DFT results

Compound & Symmetry & Case & Theory & Work function [eV] \\
\hline
cubic CuSn2(111) slab & #225 & 11.1 Å film & LDA & 4.32 \\
trigonal RbMnVBr6(11-20) slab & #149 & 13.3 Å film & GAM & 5.66 \\